Computed values

F-covered Rh(100) at a coverage of 20.9 F atoms/nm², starting from the clean surface, 1.15 nm² surface cell | RPBE//r²SCAN+rVV10 (remark: a rebuilt layer, which a real surface needn't reach; its electronic state is in doubt; r2SCAN+rVV10 missed its lab check on level shifts; r2SCAN+rVV10's magnetism here may be an artefact) | surface work function: 8.06 eV | shift in work function (ΔΦ) caused by the surface modification: 3.14 eV
OsSi (space group Pm-3m, cubic), free-standing (110) slab, 0.83 nm thick,, 4-layer slab | RPBE on rescaled r²SCAN geometries (remark: this method missed its lab check on elements' work functions) | Φ: 4.89 eV
initially adsorbate-free CoSi2(111) with an outermost Si-Co-Si trilayer, bearing 16.4 adsorbed Cl atoms per nm², 1.10 nm² surface cell | r²SCAN+rVV10 (remark: a rebuilt layer, which a real surface needn't reach; r2SCAN+rVV10's magnetism here may be an artefact) | surface work function: 5.83 eV | shift in work function (ΔΦ) caused by the surface modification: 0.50 eV
TiSi2 (space group Cmcm), free-standing 1.51 nm diameter [001] nanowire, 45 atoms per repeat, as Ti15Si30 | PBEsol on rescaled r²SCAN geometries (remark: this method missed its lab check on elements' work functions) | Φ: 4.35 eV